When Hg3Zn3Se4Te2 [Cm] (-1.6% equibiaxial strain in (100)) is calculated with HSE, the d_max from Te to its first coordination shell is 2.775 Å and the relative change in the (100) interplanar spacing is 1.620 %.
When La2YBiTe2 [Imm2] (+2.4% uniaxial strain along [001]) is calculated with r²SCAN, the d_max from Te to its first coordination shell is 3.311 Å and the average lateral strain is -0.796 %.
When Rb4TeSSe4 [Cm] (+0.8% equibiaxial strain in (100)) is calculated with HSE, the d_max from Te to its first coordination shell is 2.541 Å.
We ran r²SCAN+rVV10 on Bi3GaS3Te3 [Pm] (+2.4% biaxial strain in the (001) plane) and found that its d_max from Te to its first coordination shell is 3.071 Å and its relative change in the (001) interplanar spacing is -2.866 %.
We ran HSE on Sr4SeTe3 [Cmmm] (+2.4% uniaxial strain parallel to [100]) and found that its d_max from Te to its first coordination shell is 3.388 Å and its average lateral strain is -0.630 %.
When Rb2TeSeS4 [P1] (+2.4% uniaxial strain parallel to [001]) is calculated with HSE, the d_max from Te to its first coordination shell is 2.845 Å and the average lateral strain is -0.839 %.
When Bi2TeO6 [Cmce] (+2% uniaxial strain along [010]) is calculated with r²SCAN, the d_max from Te to its first coordination shell is 1.956 Å and the average lateral strain is -0.404 %.
We ran HSE on Mg2CdS2Te [Cmc21] and found that its d_max from Te to its first coordination shell is 2.827 Å.
When W4SeTe7 [Pm] (+0.8% uniaxial strain parallel to [100]) is calculated with r²SCAN+rVV10, the d_max from Te to its first coordination shell is 2.748 Å and the average lateral strain is -0.172 %.
We ran r²SCAN+rVV10 on Mo3ReSe4Te4 [Pm] (+0.5% uniaxial strain parallel to [010]) and found that its d_max from Te to its first coordination shell is 2.759 Å and its average lateral strain is -0.160 %.
When HgPb3Se2Te2 [Cmmm] (+2.4% equibiaxial strain in (010)) is calculated with r²SCAN, the d_max from Te to its first coordination shell is 3.289 Å and the relative change in the (010) interplanar spacing is -1.251 %.
When Sn4S3Te [Cmmm] (pressure: 8 GPa) is calculated with r²SCAN, the d_max from Te to its first coordination shell is 2.974 Å and the ΔV/V is -11.15 %.
We ran r²SCAN+D3(BJ) on GaSb3S3Te3 [Pm] (-1% uniaxial strain parallel to [010]) and found that its d_max from Te to its first coordination shell is 3.472 Å and its average lateral strain is 0.342 %.
When Sn3Mg2Se2Te3 [Immm] is calculated with HSE, the d_max from Te to its first coordination shell is 3.177 Å.
We ran HSE on Al5Sb3Te3 [Pmm2] (+1% equibiaxial strain in (001)) and found that its d_max from Te to its first coordination shell is 2.701 Å and its relative change in the (001) interplanar spacing is -0.880 %.
We ran HSE on Cd3BeS2Te2 [Pm] (+1.5% equibiaxial strain in (001)) and found that its d_max from Te to its first coordination shell is 2.908 Å and its relative change in the (001) interplanar spacing is -1.049 %.